Formula, Symmetry, Theory, Result
cupric molybdate-III, -, r²SCAN, occupation n_3d per Cu atom 9.2; occupied Cu 3d band centre relative to the VBM -1.99 eV; occupation n_4d per Mo atom 3.4; occupied Mo 4d band centre relative to the VBM -4.79 eV; occupation n_2p per O atom 4.8; occupied O 2p band centre relative to the VBM -3.35 eV
Ni13Al2, P-1, r²SCAN, occupation n_3d per Ni atom 8.8; centroid of the occupied Ni 3d PDOS (E_F = 0) -2.20 eV; occupation n_3p per Al atom 2.6; centroid of the occupied Al 3p PDOS (E_F = 0) -4.45 eV
Sr2Pd6AuGe, C2/m, r²SCAN, occupation n_4p per Ge atom 2.8; centroid of the occupied Ge 4p PDOS (E_F = 0) -3.56 eV
Sr6ScRu2O12, C2/m, r²SCAN, occupation n_3d per Sc atom 1.3; centroid of the occupied Sc 3d PDOS (E_F = 0) -4.13 eV; occupation n_4d per Ru atom 5.7; centroid of the occupied Ru 4d PDOS (E_F = 0) -4.83 eV; occupation n_2p per O atom 5.1; centroid of the occupied O 2p PDOS (E_F = 0) -3.70 eV
Sc4RhCu2Al, R-3m, r²SCAN, occupation n_3p per Al atom 2.8; centroid of the occupied Al 3p PDOS (E_F = 0) -2.28 eV
CrPS4 (chromium phosphorus tetrasulfide), P-1, r²SCAN+rVV10, occupation n_3d per Cr atom 4.7; occupied Cr 3d band centre relative to the VBM -2.08 eV; occupation n_3p per P atom 2.8; occupation n_3p per S atom 4.5; occupied S 3p band centre relative to the VBM -2.94 eV
RbNaZrCl6, P-31c, r²SCAN+rVV10, occupation n_4p per Rb atom 6.0; occupied Rb 4p band centre relative to the VBM -8.07 eV; occupation n_4d per Zr atom 2.3; occupation n_3p per Cl atom 5.5; occupied Cl 3p band centre relative to the VBM -1.03 eV
HfCoPdZn, F-43m, r²SCAN, occupation n_5d per Hf atom 3.3; centroid of the occupied Hf 5d PDOS (E_F = 0) -2.68 eV; occupation n_3d per Co atom 7.8; centroid of the occupied Co 3d PDOS (E_F = 0) -2.12 eV; occupation n_4d per Pd atom 9.2; centroid of the occupied Pd 4d PDOS (E_F = 0) -4.03 eV